First-principles data

## hydroxylated hexagonal La2O3(0001) with a surface OH concentration of 10.0 × 10¹⁴ cm⁻², C atom (bonded to H and 2 O, and to O of the surface) of intact adsorbed HCOOH, at a coverage of 0.83/nm²
r2SCAN ΔSCF on r2SCAN+rVV10 geometries results
remark: not checked against measurements; one of several forms of this termination; the surface is metastable, as it has a lower form; at best metastable, as a reacted form is lower; a bond of the surface opens
initial-state part of the C 1s shift (relative to C bonded to H and 2 O in gaseous HCOOH): -0.90 eV

## hydroxylated (010) surface of β-Ga2O3 with OH densities of 5.8 nm⁻² (terminal) and 5.8 nm⁻² (bridging), C atom (in C3H9Si; bonded to 3 H and Si; one of 3 alike) of the adsorbed product of the step O-H* + SiMe3(NMe2) → O-SiMe3* + HNMe2, at a coverage of 0.73/nm²
r2SCAN ΔSCF on r2SCAN+rVV10 geometries results
remark: not checked against measurements; the product may have lower forms
initial-state part of the C 1s shift (relative to C bonded to 3 H and Si in gaseous SiMe3(NMe2)): 0.05 eV